When trigonal CoNiSe2 (#164) (+2% biaxial strain in the (0001) plane, other dimensions held) is calculated with PBE, the N(E) within ~0.2 eV of EF is 0.967 states/eV per atom, the mean Fermi velocity ⟨vF⟩ is 2.943 10⁵ m/s, the ΔE vs. the undeformed cell is 10.06 meV per atom and the mean in-plane stress σ∥ (positive = tensile) is 5.012 GPa.
We ran PBEsol on ScIn3O6 (Cm) (on the lattice of ScGa3O6) and found that its theoretical energy gap is 1.23 eV.
We ran AM05 on hexagonal K6CSe (#187) and found that its heat of formation is 0.23 eV/atom.
When cubic perovskite potassium magnesium fluoride (#221) (+1% biaxial strain in the (110) plane, other dimensions held) is calculated with HSE06@PBE, the theoretical lowest direct band-gap energy E_dir is 9.308 eV.
When orthorhombic RuIr2Ni3Si3 (#38) is calculated with SevenNet-l3i5 (machine-learned potential), the bulk modulus B is 248 GPa.
When trigonal Sn4PtSe10 (#164) is calculated with r²SCAN+rVV10, the heat of formation is -0.44 eV/atom.
When Pb3SSe2 (C2/m) (+2.4% biaxial strain in the (001) plane) is calculated with PBEsol (remark: doubtful: the gap is so narrow that the bands may be crossed or inverted), the theoretical lowest direct band-gap energy E_dir is 0.335 eV.
We ran r²SCAN on rhombohedral Ga2Al2AsSb3 (#160) (-1.5% uniaxial strain along [0001]) and found that its directionally averaged hole effective mass (harmonic mean) is 0.140 m₀.